DFT results

formula; space group; method; calculated bandgap energy [eV]
InGeTe3; P-31m; GLLB-SC; 0.96
C5H6N2O5; P-1; r2SCAN+rVV10; 2.72